Relaxed structures from a DFT study of these cases:
- P on Si's site in NiSi (Pnma)
- P on Ni's site in NiSi (Pnma)
- an added P atom in NiSi (Pnma)
- P on Si's site near Si on Ni's site in NiSi (Pnma)

They can include metastable forms and reference structures, such as a clean host or a free molecule. Learned potentials proposed many of the starting structures, and made any amorphous part.

A periodic cell (Ni96PSi96), relaxed in r2SCAN:
193
Lattice="-10.2237 10.0283 0 10.2237 10.0283 0 0 -10.0283 -11.1466" pbc="T T T"
Si 0.91 -5.862 -10.704
Si -4.192 -2.514 -10.658
Si 0.912 -2.503 -10.7
Si 6.035 -2.513 -10.689
Si -9.323 0.835 -10.684
Si -4.187 0.828 -10.666
Si 0.901 0.831 -10.685
Si 6.035 0.834 -10.664
Si -4.187 4.179 -10.687
Si 0.905 4.157 -10.657
Si 6.019 4.18 -10.669
Si 0.896 7.542 -10.643
Ni -2.598 -4.185 -10.089
Ni 2.534 -4.182 -10.145
Ni -7.709 -0.822 -10.074
Ni -2.595 -0.849 -10.08
Ni 2.518 -0.81 -10.139
Ni 7.616 -0.842 -10.08
Ni -7.705 2.477 -10.138
Ni -2.602 2.507 -10.084
Ni 2.511 2.495 -10.081
Ni 7.625 2.516 -10.084
Ni -2.588 5.847 -10.095
Ni 2.507 5.848 -10.087
Ni -0.059 -7.523 -9.428
Ni -0.04 -4.184 -9.437
Ni -5.143 -0.847 -9.394
Ni -0.056 -0.839 -9.426
Ni 5.081 -0.841 -9.421
Ni -5.139 2.503 -9.421
Ni -0.052 2.498 -9.403
Ni 5.079 2.511 -9.389
Ni -5.15 5.849 -9.43
Ni -0.04 5.845 -9.413
Ni 5.065 5.847 -9.399
Ni -0.057 9.201 -9.396
Si 3.479 -2.475 -8.885
Si -6.743 4.142 -8.888
Si -1.644 -5.844 -8.814
Si -1.638 -2.522 -8.813
Si -6.735 0.83 -8.829
Si -1.654 0.834 -8.82
Si 3.485 0.836 -8.828
Si 8.568 0.834 -8.821
Si -1.65 4.178 -8.818
Si 3.467 4.176 -8.815
Si -1.651 7.515 -8.814
Si 3.467 7.521 -8.815
Si 1.716 -4.182 -8.042
Si 1.63 -0.763 -7.967
Si -8.593 2.423 -7.974
Si -3.46 -0.848 -7.885
Si -3.483 2.511 -7.885
Si 1.638 2.511 -7.896
Si 6.762 2.512 -7.885
Si -3.477 5.848 -7.912
Si 1.635 5.845 -7.887
Si 6.756 5.847 -7.892
Si -3.488 9.178 -7.883
Si 1.641 9.183 -7.896
Ni 0.05 -5.863 -7.329
Ni 0.053 -2.506 -7.32
Ni -5.062 0.812 -7.302
Ni 5.16 0.849 -7.304
Ni 0.024 0.863 -7.307
Ni -5.085 4.198 -7.317
Ni 0.031 4.18 -7.305
Ni 5.155 4.18 -7.3
Ni -5.088 7.497 -7.305
Ni 0.032 7.514 -7.306
Ni 5.156 7.512 -7.302
Ni 0.025 10.828 -7.306
Ni 2.634 -2.337 -6.742
Ni -7.585 3.991 -6.74
Ni -2.501 -2.513 -6.612
Ni -2.522 0.84 -6.621
Ni 2.596 0.855 -6.632
Ni -2.54 4.191 -6.625
Ni 2.593 4.176 -6.623
Ni 7.718 4.18 -6.613
Ni -2.546 7.502 -6.618
Ni 2.592 7.513 -6.623
Ni -2.521 10.849 -6.625
Ni 2.598 10.84 -6.631
Si -0.934 -0.819 -6.052
Si -6.001 2.48 -6.053
Si -6.182 5.844 -6.101
Si -0.949 12.503 -6.062
Si -0.949 -4.183 -6.043
Si 4.217 -0.817 -6.038
Si -0.937 2.525 -6.03
Si 4.205 2.513 -6.03
Si -0.927 5.847 -6.03
Si 4.203 5.846 -6.027
Si -0.935 9.165 -6.03
Si 4.204 9.176 -6.031
Ni -8.86 5.833 -5.868
Si 0.905 13.876 -5.161
Si 0.932 -2.214 -5.124
Si -4.201 0.832 -5.097
Si 0.908 0.878 -5.12
Si -4.229 4.195 -5.129
Si 0.908 4.18 -5.111
Si 6.032 4.178 -5.103
Si -4.234 7.511 -5.11
Si 0.906 7.509 -5.111
Si 6.034 7.511 -5.105
Si 0.916 10.816 -5.117
Si -4.195 10.869 -5.107
Ni -2.6 -0.833 -4.512
Ni 2.541 -0.751 -4.501
Ni -2.62 2.527 -4.519
Ni 2.522 2.518 -4.518
Ni -2.627 5.846 -4.527
Ni 2.517 5.845 -4.518
Ni 7.654 5.845 -4.508
Ni -2.612 9.171 -4.517
Ni 2.519 9.161 -4.52
Ni 2.547 12.448 -4.497
Ni -2.598 12.527 -4.51
Si -7.609 5.787 -4.085
Ni -5.215 5.859 -3.882
Ni -0.071 -0.753 -3.799
Ni -5.162 2.517 -3.839
Ni -0.046 2.519 -3.834
Ni 5.082 2.51 -3.831
Ni -0.041 5.844 -3.838
Ni 5.087 5.845 -3.832
Ni -5.135 9.205 -3.837
Ni -0.046 9.174 -3.835
Ni 5.083 9.176 -3.834
Ni -0.067 12.448 -3.796
Ni 0.04 15.862 -3.797
Si -1.654 7.503 -3.251
Si 8.611 7.516 -3.261
Si -1.614 14.203 -3.255
Si -1.675 0.866 -3.244
Si 3.487 0.874 -3.216
Si -1.658 4.189 -3.248
Si 3.48 4.182 -3.248
Si 3.479 7.505 -3.246
Si -1.673 10.83 -3.242
Si 3.484 10.797 -3.221
P -6.769 3.965 -3.114
Si -6.755 7.698 -3.122
Si -3.473 2.514 -2.317
Si 1.64 2.511 -2.321
Si -3.502 5.846 -2.345
Si 1.642 5.845 -2.321
Si 6.773 5.846 -2.322
Si -8.595 9.24 -2.296
Si -3.466 9.178 -2.312
Si 1.641 9.177 -2.32
Si 6.768 9.187 -2.32
Si -3.453 12.537 -2.318
Si 1.615 12.472 -2.292
Si 1.481 15.907 -1.96
Ni 0.021 0.86 -1.726
Ni -5.104 4.172 -1.714
Ni 0.036 4.176 -1.744
Ni 5.166 4.173 -1.738
Ni -5.062 7.521 -1.696
Ni 0.033 7.514 -1.742
Ni 5.167 7.518 -1.739
Ni 0.019 10.823 -1.725
Ni -5.053 10.866 -1.72
Ni 5.167 10.86 -1.723
Ni 0.037 14.144 -1.714
Ni 0.023 17.621 -1.71
Ni -2.54 4.193 -1.056
Ni 2.602 4.173 -1.059
Ni -2.531 7.497 -1.052
Ni 2.601 7.515 -1.057
Ni 7.721 7.518 -1.055
Ni -2.5 14.208 -1.054
Ni -7.625 7.597 -0.965
Ni -7.624 10.881 -1.038
Ni -2.52 10.851 -1.045
Ni 2.601 10.85 -1.042
Ni 7.699 10.871 -1.048
Ni 2.598 14.139 -1.01
Si -0.934 2.524 -0.468
Si -0.92 5.843 -0.473
Si 4.222 5.845 -0.486
Si -0.933 9.167 -0.464
Si 4.215 9.186 -0.474
Si -6.006 12.535 -0.469
Si -0.907 15.878 -0.469
Si -6.031 5.859 -0.437
Si -6.007 9.219 -0.426
Si 9.29 9.224 -0.437
Si -0.928 12.504 -0.446
Si 4.223 12.494 -0.405

A periodic cell (Ni96PSi96), relaxed in r2SCAN:
193
Lattice="-10.2237 10.0283 0 10.2237 10.0283 0 0 -10.0283 -11.1466" pbc="T T T"
Si -4.195 -2.279 -10.81
Si 6.029 3.95 -10.81
Si 0.905 -5.835 -10.683
Si 0.905 -2.522 -10.683
Si 6.034 -2.515 -10.684
Si 0.882 0.805 -10.689
Si 6.045 0.787 -10.716
Si -9.342 0.867 -10.689
Si -4.179 0.884 -10.716
Si -4.189 4.186 -10.684
Si 0.934 4.177 -10.678
Si 0.934 7.523 -10.678
Ni -2.636 -4.178 -10.067
Ni 2.519 -4.178 -10.094
Ni 2.51 -0.851 -10.098
Ni -2.574 -0.818 -10.088
Ni 7.639 -0.846 -10.099
Ni -7.743 -0.745 -10.133
Ni 2.48 2.416 -10.133
Ni -7.714 2.522 -10.098
Ni -2.585 2.517 -10.099
Ni 7.65 2.489 -10.088
Ni -2.583 5.85 -10.099
Ni 2.522 5.85 -10.143
P 5.277 5.85 -9.917
Ni -0.056 -7.501 -9.414
Ni -0.07 -4.178 -9.407
Ni -0.056 -0.856 -9.414
Ni 5.078 -0.851 -9.414
Ni -5.128 -0.73 -9.422
Ni 5.095 2.402 -9.422
Ni -5.146 2.523 -9.414
Ni -0.042 2.504 -9.419
Ni -5.15 5.85 -9.415
Ni -0.026 5.85 -9.422
Ni -0.042 9.196 -9.419
Si -1.678 -5.841 -8.82
Si -1.678 -2.516 -8.82
Si 3.465 -2.513 -8.821
Si -1.635 0.849 -8.821
Si 3.459 0.785 -8.806
Si 8.589 0.823 -8.821
Si -6.764 0.887 -8.806
Si 3.472 3.848 -8.781
Si -6.759 4.184 -8.821
Si -1.632 4.185 -8.824
Si -1.632 7.515 -8.824
Si 3.472 7.852 -8.781
Ni 4.028 5.85 -8.177
Si 1.628 -4.178 -7.904
Si 1.618 -0.863 -7.9
Si -3.448 -0.803 -7.888
Si -8.606 2.534 -7.9
Si -3.461 2.521 -7.901
Si 1.612 2.483 -7.868
Si 6.776 2.474 -7.888
Si -3.466 5.85 -7.903
Si 1.645 5.85 -7.928
Si -3.461 9.178 -7.901
Si 1.612 9.217 -7.868
Si 6.579 5.85 -7.823
Ni 0.006 -5.832 -7.311
Ni 0.006 -2.525 -7.311
Ni 0.037 0.828 -7.303
Ni 5.153 0.806 -7.298
Ni -5.071 0.865 -7.298
Ni -5.075 4.18 -7.308
Ni 0.065 4.194 -7.321
Ni -5.075 7.52 -7.308
Ni 0.065 7.505 -7.321
Ni 0.037 10.872 -7.303
Ni 5.191 3.986 -7.18
Ni 5.191 7.714 -7.18
Ni -2.532 -2.521 -6.627
Ni 2.587 -2.515 -6.626
Ni 2.578 0.798 -6.62
Ni -2.502 0.862 -6.625
Ni -7.637 4.186 -6.626
Ni -2.512 4.185 -6.63
Ni 2.62 4.191 -6.623
Ni 7.691 4.192 -6.627
Ni -2.512 7.514 -6.63
Ni 2.62 7.509 -6.623
Ni -2.502 10.838 -6.625
Ni 2.578 10.901 -6.62
Si -0.928 -4.178 -6.023
Si -0.931 -0.844 -6.047
Si 4.195 -0.846 -6.031
Si 4.184 2.421 -5.959
Si -6.029 2.517 -6.031
Si -0.898 2.525 -6.047
Si -6.03 5.85 -6.044
Si -0.909 5.85 -6.038
Si -0.898 9.175 -6.047
Si 4.184 9.279 -5.959
Si -0.931 12.544 -6.047
Si 4.279 5.85 -5.933
Si 0.902 -2.512 -5.118
Si -4.18 0.846 -5.102
Si 0.9 0.834 -5.105
Si -4.2 4.179 -5.115
Si 0.927 4.191 -5.123
Si -4.2 7.521 -5.115
Si 0.927 7.509 -5.123
Si -4.18 10.854 -5.102
Si 0.9 10.866 -5.105
Si 0.902 14.211 -5.118
Si 6.035 4.134 -5.046
Si 6.035 7.566 -5.046
Ni -2.585 -0.828 -4.508
Ni 2.499 -0.832 -4.529
Ni -2.583 2.52 -4.538
Ni 2.5 2.501 -4.502
Ni -7.71 5.85 -4.521
Ni -2.6 5.85 -4.53
Ni 2.531 5.85 -4.512
Ni 7.62 5.85 -4.51
Ni -2.583 9.179 -4.538
Ni 2.5 9.198 -4.502
Ni -2.585 12.527 -4.508
Ni 2.499 12.532 -4.529
Ni -5.154 2.498 -3.851
Ni -0.034 2.523 -3.852
Ni -5.154 9.201 -3.851
Ni -0.034 9.177 -3.852
Ni -0.049 -0.842 -3.848
Ni 5.074 2.472 -3.791
Ni -5.157 5.85 -3.845
Ni -0.033 5.85 -3.846
Ni 5.088 5.85 -3.805
Ni 5.074 9.228 -3.791
Ni -0.049 12.542 -3.848
Ni -0.04 15.878 -3.839
Si -1.628 0.846 -3.266
Si -6.77 4.161 -3.279
Si -1.635 4.187 -3.269
Si -6.77 7.538 -3.279
Si -1.635 7.513 -3.269
Si -1.628 10.854 -3.266
Si 3.456 0.831 -3.244
Si 3.473 4.169 -3.237
Si 3.473 7.531 -3.237
Si 8.586 7.518 -3.248
Si 3.456 10.869 -3.244
Si -1.638 14.21 -3.248
Si -3.448 2.482 -2.363
Si -3.448 9.218 -2.363
Si 1.627 2.525 -2.318
Si -3.481 5.85 -2.332
Si 1.646 5.85 -2.323
Si 6.77 5.85 -2.305
Si -8.598 9.214 -2.339
Si 1.627 9.174 -2.318
Si 6.772 9.195 -2.313
Si -3.452 12.533 -2.313
Si 1.626 12.514 -2.339
Si 1.644 15.878 -2.322
Ni -5.07 4.112 -1.802
Ni -5.07 7.588 -1.802
Ni 0.037 0.842 -1.739
Ni 0.032 4.198 -1.735
Ni 5.157 4.176 -1.729
Ni 0.032 7.502 -1.735
Ni 5.157 7.523 -1.729
Ni -5.067 10.875 -1.745
Ni 0.037 10.857 -1.739
Ni 5.157 10.853 -1.745
Ni 0.049 14.213 -1.733
Ni 0.049 17.544 -1.733
Ni -2.505 4.175 -1.086
Ni -2.505 7.525 -1.086
Ni 7.718 7.523 -1.051
Ni -7.633 7.573 -1.067
Ni 2.577 10.838 -1.058
Ni -7.647 10.89 -1.058
Ni -2.496 10.863 -1.063
Ni 7.728 10.865 -1.063
Ni -2.506 14.205 -1.051
Ni 2.59 14.155 -1.067
Ni 2.594 4.184 -1.047
Ni 2.594 7.516 -1.047
Si -6.16 5.85 -0.789
Si -0.905 2.518 -0.474
Si 4.201 5.85 -0.466
Si -6.049 9.24 -0.486
Si -0.905 9.181 -0.474
Si 4.196 9.186 -0.466
Si 9.324 9.187 -0.467
Si -6.028 12.542 -0.466
Si -0.9 12.541 -0.467
Si 4.175 12.488 -0.486
Si -0.903 15.878 -0.464
Si -0.932 5.85 -0.448

A periodic cell (Ni96PSi96), relaxed in r2SCAN:
193
Lattice="-10.2237 10.0283 0 10.2237 10.0283 0 0 -10.0283 -11.1466" pbc="T T T"
Si 0.913 -5.858 -10.698
Si -4.192 -2.513 -10.659
Si 0.913 -2.499 -10.698
Si 6.033 -2.506 -10.679
Si -9.319 0.835 -10.681
Si -4.188 0.824 -10.666
Si 0.905 0.837 -10.681
Si 6.036 0.847 -10.666
Si -4.191 4.177 -10.679
Si 6.032 4.184 -10.659
Si 0.898 4.165 -10.621
Si 0.898 7.535 -10.621
Ni -2.591 -4.178 -10.081
Ni 2.538 -4.178 -10.142
Ni -7.711 -0.837 -10.082
Ni -2.594 -0.848 -10.082
Ni 2.52 -0.81 -10.134
Ni 7.623 -0.839 -10.08
Ni -7.704 2.482 -10.134
Ni -2.6 2.511 -10.08
Ni 2.512 2.509 -10.082
Ni 7.63 2.52 -10.082
Ni -2.603 5.85 -10.075
Ni 2.517 5.85 -10.058
Ni -0.053 -7.524 -9.424
Ni -0.036 -4.178 -9.433
Ni -5.147 -0.849 -9.399
Ni -0.053 -0.833 -9.424
Ni 5.084 -0.824 -9.417
Ni -5.14 2.495 -9.417
Ni -0.055 2.497 -9.395
Ni 5.077 2.52 -9.399
Ni -5.15 5.85 -9.422
Ni -0.046 5.85 -9.392
Ni 5.076 5.85 -9.386
Ni -0.055 9.202 -9.395
Si 3.487 -2.471 -8.884
Si -6.736 4.142 -8.884
Si -1.634 -5.842 -8.809
Si -1.634 -2.515 -8.809
Si -6.741 0.823 -8.831
Si -1.654 0.834 -8.821
Si 3.483 0.848 -8.831
Si 8.57 0.838 -8.821
Si -1.657 4.178 -8.803
Si 3.471 4.178 -8.803
Si -1.657 7.521 -8.803
Si 3.471 7.522 -8.803
Si 1.721 -4.178 -8.043
Si 1.636 -0.756 -7.967
Si -8.588 2.427 -7.967
Si -3.463 -0.847 -7.888
Si -3.482 2.51 -7.881
Si 1.637 2.52 -7.895
Si 6.761 2.519 -7.888
Si -3.486 5.85 -7.892
Si 1.64 5.85 -7.872
Si 6.766 5.85 -7.884
Si -3.482 9.19 -7.881
Si 1.637 9.18 -7.895
Ni 0.058 -5.86 -7.32
Ni 0.058 -2.497 -7.32
Ni -5.062 0.812 -7.306
Ni 0.025 0.866 -7.304
Ni 5.162 0.859 -7.306
Ni -5.084 4.187 -7.303
Ni 0.03 4.184 -7.299
Ni 5.16 4.187 -7.293
Ni -5.084 7.513 -7.303
Ni 0.03 7.516 -7.299
Ni 5.16 7.512 -7.293
Ni 0.025 10.834 -7.304
Ni 2.643 -2.33 -6.742
Ni -7.58 4.002 -6.742
Ni -2.499 -2.507 -6.608
Ni -2.514 0.836 -6.625
Ni 2.596 0.869 -6.636
Ni -2.551 4.189 -6.609
Ni 2.595 4.176 -6.612
Ni 7.724 4.178 -6.608
Ni -2.551 7.51 -6.609
Ni 2.595 7.524 -6.612
Ni 2.596 10.83 -6.636
Ni -2.514 10.863 -6.625
Si -6.162 5.85 -6.105
Si -0.954 -4.178 -6.046
Si -0.931 -0.817 -6.048
Si 4.22 -0.801 -6.037
Si -6.003 2.473 -6.037
Si -0.938 2.53 -6.027
Si 4.209 2.52 -6.025
Si -0.933 5.85 -6.025
Si 4.203 5.85 -6.02
Si -0.938 9.17 -6.027
Si 4.209 9.18 -6.025
Si -0.931 12.516 -6.048
Ni -8.871 5.85 -5.874
Si 0.95 -2.194 -5.131
Si -4.187 0.815 -5.112
Si 0.902 0.887 -5.12
Si -4.243 4.185 -5.098
Si 0.909 4.185 -5.105
Si 6.037 4.184 -5.098
Si -4.243 7.515 -5.098
Si 0.909 7.515 -5.105
Si 6.037 7.516 -5.098
Si 0.902 10.813 -5.12
Si -4.187 10.885 -5.112
Si 0.95 13.894 -5.131
Ni -2.592 -0.834 -4.505
Ni 2.542 -0.707 -4.508
Ni -2.612 2.52 -4.512
Ni 2.522 2.519 -4.513
Ni -2.633 5.85 -4.523
Ni 2.518 5.85 -4.512
Ni 7.653 5.85 -4.501
Ni -2.612 9.18 -4.512
Ni 2.522 9.181 -4.513
Ni 2.542 12.406 -4.508
Ni -2.592 12.534 -4.505
Si -7.632 5.85 -4.076
Ni -5.242 5.85 -3.864
Ni -0.06 -0.759 -3.791
Ni -5.126 2.469 -3.838
Ni -0.049 2.526 -3.829
Ni 5.086 2.517 -3.826
Ni -0.04 5.85 -3.836
Ni 5.089 5.85 -3.827
Ni -5.126 9.231 -3.838
Ni -0.049 9.174 -3.829
Ni 5.086 9.183 -3.826
Ni -0.06 12.458 -3.791
Ni 0 15.878 -3.807
Si -1.664 0.861 -3.238
Si 3.488 0.89 -3.201
Si -1.658 4.194 -3.249
Si 3.48 4.185 -3.244
Si -1.658 7.505 -3.249
Si 3.48 7.515 -3.244
Si 8.607 7.524 -3.244
Si -1.664 10.838 -3.238
Si 3.488 10.809 -3.201
Si -1.616 14.204 -3.244
Si -6.731 3.949 -3.149
Si -6.731 7.751 -3.149
Si -3.461 2.515 -2.307
Si 1.638 2.521 -2.316
Si -3.5 5.85 -2.345
Si 1.644 5.85 -2.318
Si 6.77 5.85 -2.315
Si -8.59 9.241 -2.278
Si -3.461 9.185 -2.307
Si 1.638 9.179 -2.316
Si 6.772 9.186 -2.312
Si -3.451 12.542 -2.312
Si 1.634 12.487 -2.278
P 1.475 15.878 -2.075
Ni 0.027 0.863 -1.72
Ni -5.068 4.183 -1.697
Ni 0.033 4.185 -1.74
Ni 5.165 4.176 -1.732
Ni -5.068 7.517 -1.697
Ni 0.033 7.515 -1.74
Ni 5.165 7.524 -1.732
Ni 0.027 10.837 -1.72
Ni -5.051 10.864 -1.712
Ni 5.173 10.864 -1.712
Ni 0.05 14.181 -1.698
Ni 0.05 17.575 -1.698
Ni -2.53 4.198 -1.05
Ni 2.602 4.181 -1.054
Ni -2.53 7.502 -1.05
Ni 2.602 7.519 -1.054
Ni -7.65 7.52 -0.992
Ni 7.725 7.514 -1.045
Ni 2.603 10.837 -1.031
Ni -7.621 10.891 -1.031
Ni -2.516 10.86 -1.042
Ni 7.708 10.868 -1.042
Ni -2.499 14.214 -1.045
Ni 2.574 14.208 -0.992
Si -0.928 2.526 -0.464
Si -0.919 5.85 -0.467
Si 4.226 5.85 -0.481
Si -0.928 9.174 -0.464
Si 4.219 9.191 -0.464
Si -6.004 12.537 -0.464
Si -6.013 5.85 -0.417
Si -6.03 9.198 -0.44
Si 9.303 9.21 -0.445
Si -0.92 12.518 -0.445
Si 4.193 12.53 -0.44
Si -0.921 15.878 -0.428

A periodic cell (Ni95PSi96), relaxed in r2SCAN:
192
Lattice="-10.2237 10.0283 0 10.2237 10.0283 0 0 -10.0283 -11.1466" pbc="T T T"
Si 0.915 -5.848 -10.684
Si -4.196 -2.508 -10.682
Si 0.924 -2.508 -10.702
Si -9.315 0.833 -10.684
Si -4.198 0.827 -10.684
Si 0.915 0.831 -10.68
Si 6.032 0.867 -10.68
Si -4.175 4.136 -10.671
Si 0.908 4.184 -10.683
Si 6.025 4.183 -10.685
Si 0.898 7.522 -10.695
Si 6.11 -2.477 -10.446
Ni -2.596 -4.179 -10.095
Ni 2.543 -4.176 -10.086
Ni -7.716 -0.842 -10.097
Ni -2.592 -0.837 -10.095
Ni 2.511 -0.843 -10.078
Ni 7.635 -0.797 -10.095
Ni -7.712 2.506 -10.092
Ni -2.582 2.485 -10.094
Ni 2.512 2.513 -10.091
Ni 7.636 2.52 -10.092
Ni -2.601 5.822 -10.1
Ni 2.51 5.854 -10.097
Ni -0.037 -7.519 -9.414
Ni -0.024 -4.172 -9.416
Ni -5.153 -0.84 -9.413
Ni -0.03 -0.845 -9.414
Ni 5.066 -0.785 -9.366
Ni -5.155 2.502 -9.413
Ni -0.036 2.505 -9.414
Ni 5.07 2.52 -9.41
Ni -5.158 5.811 -9.404
Ni -0.052 5.856 -9.419
Ni 5.071 5.851 -9.413
Ni -0.05 9.191 -9.42
Si -1.635 -5.841 -8.823
Si -1.638 -2.509 -8.827
Si 3.462 -2.496 -8.795
Si -6.761 0.831 -8.83
Si -1.632 0.825 -8.822
Si 3.457 0.854 -8.808
Si 8.588 0.853 -8.812
Si -6.774 4.15 -8.784
Si -1.638 4.167 -8.822
Si 3.463 4.185 -8.824
Si -1.651 7.524 -8.831
Si 3.467 7.52 -8.826
Si 1.643 -4.178 -7.886
Si -3.469 -0.834 -7.9
Si 1.635 -0.835 -7.882
Si -8.589 2.502 -7.888
Si -3.466 2.504 -7.9
Si 1.638 2.511 -7.892
Si 6.755 2.514 -7.895
Si -3.469 5.84 -7.889
Si 1.636 5.856 -7.902
Si 6.757 5.851 -7.903
Si -3.462 9.207 -7.877
Si 1.636 9.189 -7.903
Ni 0.039 -5.849 -7.303
Ni 0.04 -2.509 -7.307
Ni -5.074 0.846 -7.326
Ni 0.041 0.838 -7.303
Ni 5.149 0.848 -7.297
Ni -5.071 4.173 -7.302
Ni 0.041 4.183 -7.308
Ni 5.15 4.178 -7.314
Ni -5.069 7.522 -7.307
Ni 0.034 7.523 -7.311
Ni 5.151 7.522 -7.309
Ni 0.043 10.861 -7.303
Ni -2.515 -2.506 -6.629
Ni 2.597 -2.506 -6.616
Ni -2.51 0.836 -6.632
Ni 2.589 0.836 -6.62
Ni -7.635 4.179 -6.613
Ni -2.513 4.175 -6.628
Ni 2.592 4.183 -6.629
Ni 7.71 4.184 -6.627
Ni -2.518 7.52 -6.632
Ni 2.597 7.525 -6.629
Ni -2.511 10.872 -6.621
Ni 2.591 10.859 -6.63
Si 4.204 9.208 -6.058
Si -0.909 -4.176 -6.037
Si -0.911 -0.836 -6.038
Si 4.199 -0.832 -6.034
Si -6.034 2.507 -6.039
Si -0.911 2.511 -6.038
Si 4.19 2.51 -6.038
Si -6.025 5.848 -6.033
Si 4.204 5.846 -6.049
Si -0.912 5.852 -6.038
Si -0.912 9.191 -6.034
Si -0.914 12.536 -6.037
Si 0.911 -2.505 -5.107
Si 0.909 0.833 -5.103
Si -4.198 0.864 -5.138
Si -4.197 4.182 -5.111
Si 0.912 4.179 -5.112
Si 6.021 4.163 -5.125
Si -4.193 7.52 -5.108
Si 0.918 7.523 -5.12
Si 6.017 7.529 -5.125
Si -4.2 10.861 -5.11
Si 0.915 10.862 -5.109
Si 0.907 14.211 -5.101
Ni -2.604 -0.833 -4.53
Ni 2.514 -0.836 -4.52
Ni -2.59 2.521 -4.524
Ni 2.514 2.503 -4.515
Ni -7.709 5.85 -4.518
Ni 2.523 5.834 -4.534
Ni -2.592 5.851 -4.523
Ni 7.621 5.852 -4.533
Ni -2.592 9.192 -4.523
Ni 2.526 9.213 -4.526
Ni -2.595 12.523 -4.519
Ni 2.513 12.541 -4.517
Ni 5.079 9.229 -3.869
Ni -0.05 -0.839 -3.836
Ni -5.15 2.515 -3.843
Ni -0.034 2.514 -3.838
Ni 5.071 2.5 -3.841
Ni 5.08 5.846 -3.833
Ni -5.152 5.853 -3.841
Ni -0.033 5.858 -3.845
Ni -5.151 9.186 -3.841
Ni -0.026 9.183 -3.838
Ni -0.036 12.525 -3.839
Ni -0.047 15.887 -3.835
Si -1.629 0.853 -3.262
Si 3.478 4.169 -3.26
Si -1.641 7.521 -3.251
Si 3.452 7.526 -3.333
Si -1.617 14.182 -3.271
Si 3.467 0.83 -3.249
Si -6.757 4.182 -3.249
Si -1.634 4.187 -3.248
Si -6.76 7.521 -3.247
Si 8.561 7.525 -3.249
Si -1.634 10.854 -3.248
Si 3.476 10.878 -3.246
Si 6.827 5.734 -2.386
Si 6.783 9.29 -2.37
Si -3.47 2.527 -2.329
Si 1.647 2.514 -2.312
Si -3.467 5.851 -2.326
Si 1.647 5.857 -2.341
Si -8.588 9.187 -2.324
Si -3.466 9.187 -2.326
Si 1.654 9.189 -2.32
Si -3.479 12.517 -2.324
Si 1.642 12.535 -2.318
Si 1.637 15.882 -2.322
Ni 0.04 0.837 -1.733
Ni -5.076 4.191 -1.734
Ni 0.052 4.191 -1.734
Ni 5.15 4.156 -1.718
Ni -5.074 7.52 -1.734
Ni 0.045 7.519 -1.737
Ni -5.075 10.841 -1.736
Ni 0.048 10.852 -1.733
Ni 5.157 10.885 -1.73
Ni 0.039 14.208 -1.731
Ni 0.018 17.551 -1.736
Si 5.133 7.434 -1.624
Ni -2.515 4.184 -1.052
Ni 2.615 4.201 -1.052
Ni -7.632 7.521 -1.052
Ni -2.516 7.519 -1.054
Ni 2.637 7.524 -1.091
Ni 7.562 7.509 -1.093
Ni -7.633 10.856 -1.053
Ni -2.514 10.859 -1.053
Ni 2.596 10.861 -1.052
Ni 7.716 10.898 -1.051
Ni 2.592 14.211 -1.052
Ni -2.509 14.171 -1.048
Si -0.901 2.52 -0.465
Si -6.03 5.856 -0.461
Si -0.909 5.853 -0.46
Si -6.03 9.183 -0.459
Si -0.911 9.186 -0.464
Si 9.292 9.188 -0.479
Si -6.029 12.502 -0.461
Si -0.897 12.522 -0.465
Si 4.193 12.548 -0.46
Si -0.93 15.884 -0.474
P 4.208 5.727 -0.358
Si 4.214 9.268 -0.385
